Calculated properties

formula & case & theory & remark & result \\
\hline
thermal ALD recipe for Ir on Ir(111) (Ir(Me-amd)(CO)$_{2}$ pulse, purge, H$_{2}$O$_{2}$ pulse, purge) & doses: 10 Pa for 2 s then 100 Pa for 10 s, with 5 s purges, Me-amd: N,N'-dimethylacetamidinate & a mean-field microkinetic model on RPBE//rev-vdW-DF2 (worse than guessing on published processes) & this model missed its lab check; the model has no sink for the precursor's carbon, so any that stays limits growth; no growth of Ir; that may be false, as this functional puts deposition too far uphill; not yet steady & net Ir growth per cycle (100 °C) 0.075 atoms/nm² \\
thermal atomic layer deposition of IrSi from sequential IrH(PF$_{3}$)$_{4}$ and SiH$_{3}$N(CH$_{3}$)$_{2}$ pulses on the silicon-terminated IrSi(011) surface (lattice parameters b < a < c) & doses: 10 Pa for 2 s then 100 Pa for 10 s, with 5 s purges & a mean-field microkinetic model on optB88-vdW//rev-vdW-DF2 (worse than guessing on published processes) & this model missed its lab check; growth from the precursor alone may be false; no growth of IrSi, with solid C favoured; that may be false, as this functional puts deposition too far uphill & net Ir growth per cycle (200 °C) 0.00 atoms/nm²; net Si growth per cycle (200 °C) 0.00 atoms/nm² \\